TASK on r2SCAN geometries predicts that BP (F-43m) with Se replacing 1.56% of the P atoms (6.7×10²⁰ cm⁻³) (periodic dopants in the neutral charge state, lattice vectors of the r2SCAN-relaxed undoped host, spin-orbit effects omitted) (remark: not checked against measurements) has a band velocity renormalization v/v_undoped at the Fermi surface (corrected for Brillouin-zone folding) of 0.98, an unfolded spectral weight at the Fermi wave vector kF of 95 %, a relative Se weight in the band's Fermi-surface states of 2.5 % and a projection of the pristine host band onto the atom the dopant replaces, at the Fermi surface of 1.0 %.

HSE06 on r2SCAN geometries gives SiGe (F-43m) with S replacing 1.56% of the Ge atoms (3.7×10²⁰ cm⁻³) (ordered alloy phase, neutral dopant superlattice, r2SCAN cell parameters of the undoped host, -43m symmetry at the dopant, SOC excluded) (remark: not checked against measurements; another form is close in energy, and other methods may prefer it; its carriers are neither clearly free nor bound) a v_doped/v_undoped (conduction band velocity, supercell folding corrected, at the filling level for one electron per dopant) of 0.95, an unfolded conduction-band spectral weight at the Fermi level expected for one electron per dopant of 75 %, a proportion of conduction-band wavefunction weight on S sites at EF assuming one electron per dopant of 2.5 % and a projected weight of the undoped conduction band on the atom to be replaced, at the level one electron per dopant would reach of 0.8 %.

r2SCAN gives Al_Cd-doped wurtzite CdSe (P63mc, 6.25% of Cd sites, 1.1×10²¹ cm⁻³) (periodically arranged neutral impurities, cell dimensions from r2SCAN+rVV10 for the undoped crystal, no spin-orbit interaction) (remark: not checked against measurements) a band velocity renormalization v/v_undoped at the Fermi surface (corrected for Brillouin-zone folding) of 1, an unfolded spectral weight at the Fermi wave vector kF of 93 %, a relative Al weight in the band's Fermi-surface states of 3.8 % and a projection of the pristine host band onto the atom the dopant replaces, at the Fermi surface of 2.9 %.

LAK on r2SCAN geometries gives InSb (F-43m) with Se replacing 3.12% of the Sb atoms (4.5×10²⁰ cm⁻³) (periodically arranged neutral impurities, cell dimensions from r2SCAN+rVV10 for the undoped crystal, no spin-orbit interaction) (remark: not checked against measurements) a band velocity renormalization v/v_undoped at the Fermi surface (corrected for Brillouin-zone folding) of 1.04, an unfolded spectral weight at the Fermi wave vector kF of 93 %, a relative Se weight in the band's Fermi-surface states of 3.6 % and a projection of the pristine host band onto the atom the dopant replaces, at the Fermi surface of 1.5 %.

TASK on r2SCAN geometries predicts that the P-4m2 phase of InAlP2 in which zinc substitutes for 12.5% of the aluminum atoms (1.4×10²¹ dopants per cm³) (neutral dopants arranged periodically in an ordered alloy, fixed undoped r2SCAN cell, without spin-orbit interaction) (remark: not checked against measurements) has a band velocity renormalization v/v_undoped at the Fermi surface (corrected for Brillouin-zone folding) of 1.03, an unfolded spectral weight at the Fermi wave vector kF of 75 %, a relative Zn weight in the band's Fermi-surface states of 4.8 % and a projection of the pristine host band onto the atom the dopant replaces, at the Fermi surface of 0.7 %.

LAK on r2SCAN geometries gives crystalline InGaZnO4 (R3m) at a substitutional Ta doping level of 1.4×10²¹/cm³ (Ga-site fraction 11.1%) (crystalline, Ga and Zn in distinct layers, ordered neutral dopants, lattice constants fixed at pristine r2SCAN values, dopant site symmetry m, SOC neglected) (remark: not checked against measurements; another form is close in energy, and other methods may prefer it) a band velocity renormalization v/v_undoped at the Fermi surface (corrected for Brillouin-zone folding) of 0.98, an unfolded spectral weight at the Fermi wave vector kF of 94 %, a relative Ta weight in the band's Fermi-surface states of 2.8 % and a projection of the pristine host band onto the atom the dopant replaces, at the Fermi surface of 2.0 %.

HSE06 on r2SCAN geometries predicts that ZnO (space group P63mc) doped with 2.6×10²¹ cm⁻³ Ta (6.25% of the Zn sublattice) (neutral-dopant supercell, cell held at the pristine r2SCAN lattice, point symmetry 1 at the site, spin-orbit coupling omitted) (remark: not checked against measurements; the host is distorted throughout the cell; another form is close in energy, and other methods may prefer it; its carriers are neither clearly free nor bound) has a v_doped/v_undoped (conduction band velocity, supercell folding corrected, at the filling level for one electron per dopant) of 0.86, an unfolded conduction-band spectral weight at the Fermi level expected for one electron per dopant of 53 %, a proportion of conduction-band wavefunction weight on Ta sites at EF assuming one electron per dopant of 16 % and a projected weight of the undoped conduction band on the atom to be replaced, at the level one electron per dopant would reach of 2.7 %.

r2SCAN predicts that SrTiO3 in the cubic Pm-3m structure with 6.25% of the Sr atoms replaced by Ce (1.0×10²¹ cm⁻³) (periodic dopants in the neutral charge state, lattice vectors of the r2SCAN-relaxed undoped host, spin-orbit effects omitted) (remark: not checked against measurements; forms that distort the whole host were lower) has a band velocity renormalization v/v_undoped at the Fermi surface (corrected for Brillouin-zone folding) of 0.98, an unfolded spectral weight at the Fermi wave vector kF of 98 %, a relative Ce weight in the band's Fermi-surface states of 0.9 % and a projection of the pristine host band onto the atom the dopant replaces, at the Fermi surface of 0.1 %.

r2SCAN gives heavily Be-doped InAlP2 (P-4m2) with 3.12% substitution on the In sublattice (3.4×10²⁰ cm⁻³) (neutral dopants arranged periodically in an ordered alloy, fixed undoped r2SCAN cell, without spin-orbit interaction) (remark: not checked against measurements) a band velocity renormalization v/v_undoped at the Fermi surface (corrected for Brillouin-zone folding) of 0.99, an unfolded spectral weight at the Fermi wave vector kF of 98 %, a relative Be weight in the band's Fermi-surface states of 0.4 % and a projection of the pristine host band onto the atom the dopant replaces, at the Fermi surface of 0.5 %.

TASK on r2SCAN geometries gives Y-doped InP (F-43m, 6.25% of In sites substituted, 1.2×10²¹ cm⁻³) (periodically arranged neutral impurities, cell dimensions from r2SCAN+rVV10 for the undoped crystal, no spin-orbit interaction) (remark: not checked against measurements) a v_doped/v_undoped (conduction band velocity, supercell folding corrected, at the filling level for one electron per dopant) of 0.98, an unfolded conduction-band spectral weight at the Fermi level expected for one electron per dopant of 83 %, a proportion of conduction-band wavefunction weight on Y sites at EF assuming one electron per dopant of 3.5 % and a projected weight of the undoped conduction band on the atom to be replaced, at the level one electron per dopant would reach of 3.3 %.

TASK on r2SCAN geometries predicts that monoclinic Ga2O3 (β phase, C2/m) with a substitutional Y density of 6.3×10²⁰/cm³ (1.67% of the Ga lattice sites) (uncharged dopants in a regular array, each next to 6 oxygen atoms, r2SCAN lattice as before doping, SOC ignored) (remark: not checked against measurements) has a v_doped/v_undoped (conduction band velocity, supercell folding corrected, at the filling level for one electron per dopant) of 1, an unfolded conduction-band spectral weight at the Fermi level expected for one electron per dopant of 97 %, a proportion of conduction-band wavefunction weight on Y sites at EF assuming one electron per dopant of 0.3 % and a projected weight of the undoped conduction band on the atom to be replaced, at the level one electron per dopant would reach of 0.9 %.

LAK on r2SCAN geometries gives rutile GeO2 (P42/mnm) with W/(W+Ge) = 4.17% (1.5×10²¹ cm⁻³) (periodic array of neutral dopants, undoped r2SCAN lattice, site symmetry mmm, no SOC) (remark: not checked against measurements; another form is close in energy, and other methods may prefer it) a v_doped/v_undoped (conduction band velocity, supercell folding corrected, at the filling level for one electron per dopant) of 0.93, an unfolded conduction-band spectral weight at the Fermi level expected for one electron per dopant of 93 %, a proportion of conduction-band wavefunction weight on W sites at EF assuming one electron per dopant of 1.6 % and a projected weight of the undoped conduction band on the atom to be replaced, at the level one electron per dopant would reach of 2.4 %.

r2SCAN predicts that GaN (space group P63mc) doped with 2.7×10²¹ cm⁻³ Y (6.25% of the Ga sublattice) (periodic dopants in the neutral charge state, lattice vectors of the r2SCAN-relaxed undoped host, spin-orbit effects omitted) (remark: not checked against measurements) has a v_doped/v_undoped (conduction band velocity, supercell folding corrected, at the filling level for one electron per dopant) of 0.98, an unfolded conduction-band spectral weight at the Fermi level expected for one electron per dopant of 89 %, a proportion of conduction-band wavefunction weight on Y sites at EF assuming one electron per dopant of 3.1 % and a projected weight of the undoped conduction band on the atom to be replaced, at the level one electron per dopant would reach of 2.2 %.

TASK on r2SCAN geometries gives ZnTe (F-43m) with Br on 6.25% of the Te sites (1.1×10²¹ cm⁻³) (periodic array of neutral dopants, at the undoped r2SCAN+rVV10 lattice, no spin-orbit coupling) (remark: not checked against measurements; the band is ill-defined at some k-points; the mass is rough, as the band is strongly mixed) a band velocity renormalization v/v_undoped at the Fermi surface (corrected for Brillouin-zone folding) of 0.91.

r2SCAN gives 4H-SiC:Bi (P63mc, 1.56% of C sites, [Bi] = 7.6×10²⁰ cm⁻³) (uncharged dopants in a regular array, each on a hexagonal site next to 4 silicon atoms, r2SCAN lattice as before doping, 3m symmetry at the dopant, SOC ignored) (remark: not checked against measurements; another form is close in energy, and other methods may prefer it) a band velocity renormalization v/v_undoped at the Fermi surface (corrected for Brillouin-zone folding) of 0.95, an unfolded spectral weight at the Fermi wave vector kF of 92 %, a relative Bi weight in the band's Fermi-surface states of 2.8 % and a projection of the pristine host band onto the atom the dopant replaces, at the Fermi surface of 0.3 %.

LAK on r2SCAN geometries gives ZnTe (F-43m) with In replacing 1.56% of the Zn atoms (2.8×10²⁰ cm⁻³) (periodically arranged neutral impurities, cell dimensions from r2SCAN+rVV10 for the undoped crystal, no spin-orbit interaction) (remark: not checked against measurements) a v_doped/v_undoped (conduction band velocity, supercell folding corrected, at the filling level for one electron per dopant) of 0.97, an unfolded conduction-band spectral weight at the Fermi level expected for one electron per dopant of 92 %, a proportion of conduction-band wavefunction weight on In sites at EF assuming one electron per dopant of 2.2 % and a projected weight of the undoped conduction band on the atom to be replaced, at the level one electron per dopant would reach of 0.8 %.

TASK on r2SCAN geometries gives GaAs (F-43m) with Hg on 3.12% of the Ga sites (6.9×10²⁰ cm⁻³) (periodic array of neutral dopants, at the undoped r2SCAN lattice, no spin-orbit coupling) (remark: not checked against measurements) a band velocity renormalization v/v_undoped at the Fermi surface (corrected for Brillouin-zone folding) of 0.98, an unfolded spectral weight at the Fermi wave vector kF of 77 %, a relative Hg weight in the band's Fermi-surface states of 6.4 % and a projection of the pristine host band onto the atom the dopant replaces, at the Fermi surface of 0.8 %.

LAK on r2SCAN+rVV10 geometries gives 2H-MoTe2 (P63/mmc) with 6.25% of the Te atoms replaced by Se (1.6×10²¹ cm⁻³) (layered bulk crystal, periodic neutral dopants, pristine r2SCAN+rVV10 cell, no SOC) (remark: not checked against measurements) a v_doped/v_undoped (conduction band velocity, supercell folding corrected, at the filling level for one electron per dopant) of 0.97, an unfolded conduction-band spectral weight at the Fermi level expected for one electron per dopant of 92 %, a proportion of conduction-band wavefunction weight on Se sites at EF assuming one electron per dopant of 0.8 % and a projected weight of the undoped conduction band on the atom to be replaced, at the level one electron per dopant would reach of 1.1 %.

TASK on r2SCAN geometries predicts that AlP (F-43m) with Ge replacing 1.56% of the Al atoms (3.8×10²⁰ cm⁻³) (periodic dopants in the neutral charge state, lattice vectors of the r2SCAN-relaxed undoped host, spin-orbit effects omitted) (remark: not checked against measurements; dopant states pin the Fermi level, so the carrier count is an estimate) has a band velocity relative to the undoped band's (corrected for the array's band folding, conduction band, at the level that 0.5 electrons per dopant would reach) of 0.95, a spectral weight kept by the unfolded band (conduction band, at the level that 0.5 electrons per dopant would reach) of 82 %, a share of the band on Ge (conduction band, at the level that 0.5 electrons per dopant would reach) of 10 % and a share of the band on the replaced atom before doping (conduction band, at the level that 0.5 electrons per dopant would reach) of 0.7 %.

TASK on r2SCAN+rVV10 geometries gives phosphorus-doped γ-InSe, R3m, with P substituting for 2% of the Se atoms (3.4×10²⁰ /cm³) (bulk layered crystal, periodic neutral dopants, site beside 3 In (lower half of its layer, along z), undoped r2SCAN+rVV10 lattice, site symmetry 3m, no SOC) (remark: not checked against measurements; another form is close in energy, and other methods may prefer it; the mass is rough, as the band is strongly mixed) a band velocity renormalization v/v_undoped at the Fermi surface (corrected for Brillouin-zone folding) of 0.96.

r2SCAN predicts that AlN in the P63mc structure containing 6.7×10²⁰ oxygen impurities per cubic centimeter on 1.39% of the nitrogen lattice positions (periodic dopants in the neutral charge state, lattice vectors of the r2SCAN-relaxed undoped host, spin-orbit effects omitted) (remark: not checked against measurements) has a band velocity renormalization v/v_undoped at the Fermi surface (corrected for Brillouin-zone folding) of 0.79, an unfolded spectral weight at the Fermi wave vector kF of 73 %, a relative O weight in the band's Fermi-surface states of 4.8 % and a projection of the pristine host band onto the atom the dopant replaces, at the Fermi surface of 0.7 %.